First-principles data

Q: What does SevenNet-0 (machine-learned potential) give for InSc3YN5 (R3m) ((0001) biaxial strain, ε = +3.6%)?
A: The energy relative to the unstrained cell is 33.60 meV/atom and the mean in-plane stress, positive in tension is 11.62 GPa.

Task: estimate the SevenNet-l3i5 (machine-learned potential) result for CrMoN2 (Cm) (-1.2% biaxial strain in the (100) plane).
Answer: energy relative to the unstrained cell 4.560 meV/atom and mean in-plane stress, positive in tension -6.430 GPa

Q: What does MACE-MPA-0 (machine-learned potential) give for ScLiBa2O4 (P4/mmm) (+1% biaxial strain in (001), no Poisson relaxation)?
A: The energy relative to the unstrained cell is 2.014 meV/atom and the mean in-plane stress, positive in tension is 1.779 GPa.

Task: estimate the GFN1-xTB (tight binding) result for ordered Ga0.5Al0.5P (P3m1) ((11-20) biaxial strain, ε = +1.2%).
Answer: energy relative to the unstrained cell 2.767 meV/atom and mean in-plane stress, positive in tension 1.670 GPa

Q: What does GGA-PBEsol give for BiPO4 (Cmcm) (+0.75% biaxial strain in the (010) plane)?
A: The energy relative to the unstrained cell is 0.826 meV/atom and the mean in-plane stress, positive in tension is 1.492 GPa.

Q: What does rSCAN give for a sheet of WPCl (in-plane ε_xx = ε_yy = +2%)?
A: The energy relative to the unstrained cell is 9.406 meV/atom and the mean in-plane stress, positive in tension is 2.668 N/m.

Task: estimate the DFT-LDA result for Ga3In3NAs5 (Pm) (+0.8% [001] uniaxial strain).
Answer: energy relative to the unstrained cell 0.558 meV/atom and uniaxial stress, positive in tension 0.990 GPa

Task: estimate the MACE-MPA-0 (machine-learned potential) result for a sheet of ordered W0.5Mo0.5Te2 (uniaxial strain ε_xx = -2%, x ∥ shortest lattice vector).
Answer: energy relative to the unstrained cell 2.738 meV/atom and uniaxial stress, positive in tension -1.216 N/m

Q: What does PET-OMat-S (machine-learned potential) give for InTlMg2H6 (P4/mmm) ((100) biaxial strain, ε = +3.6%)?
A: The energy relative to the unstrained cell is 6.744 meV/atom and the mean in-plane stress, positive in tension is 2.153 GPa.

Q: What does PET-OMat-S (machine-learned potential) give for CrMo7N8 (Cm) (-1.5% biaxial strain in (001), no Poisson relaxation)?
A: The energy relative to the unstrained cell is 8.244 meV/atom and the mean in-plane stress, positive in tension is -10.53 GPa.

Q: What does MEAM (force field) give for PdCo3 (C2/m) ((001) biaxial strain, ε = +0.75%)?
A: The energy relative to the unstrained cell is 2.271 meV/atom and the mean in-plane stress, positive in tension is 3.782 GPa.

Q: What does CHGNet 0.3.0 (machine-learned potential) give for LiMg6GaO8 (P4/mmm) (+2% uniaxial strain along [110], other dimensions held)?
A: The energy relative to the unstrained cell is 2.673 meV/atom and the uniaxial stress, positive in tension is 4.508 GPa.

Task: estimate the GGA-PBEsol result for cubic thorium dioxide ((001) biaxial strain, ε = -1%).
Answer: energy relative to the unstrained cell 3.953 meV/atom and mean in-plane stress, positive in tension -4.212 GPa

Q: What does MACE-MPA-0 (machine-learned potential) give for ordered Hf0.5Ti0.5Si (P21/m) (-1.6% [001] uniaxial strain)?
A: The energy relative to the unstrained cell is 1.997 meV/atom and the uniaxial stress, positive in tension is -2.477 GPa.

Q: What does GGA-PBEsol give for Cu2CdSnTe2S2 (Fmm2) (+2% biaxial strain in the (001) plane)?
A: The energy relative to the unstrained cell is 3.858 meV/atom and the mean in-plane stress, positive in tension is 1.221 GPa.

Q: What does SevenNet-l3i5+D3(BJ) (machine-learned potential) give for NbTaMgO6 (P-421m) ((100) biaxial strain, ε = +3%)?
A: The energy relative to the unstrained cell is 16.16 meV/atom and the mean in-plane stress, positive in tension is 7.473 GPa.